Simulation summary

Compound  Space group  Case  Functional  Remark  Total spin moment per cell [μ_B]  Maximum site-projected spin moment [μ_B]
W2S3Te  P3m1  neutral copper interstitial defect (Cu_{i}), supercell of 24 atoms  LDA  doubtful  0.066  0.015